We ran HSE06 on the monoclinic InGa$_4$Al(100) surface [C2/m] (film thickness 13.5 Å) (remark: doubtful: it includes the strain energy of another functional's geometry) and found that its surface energy per unit area is 0.46 J/m2.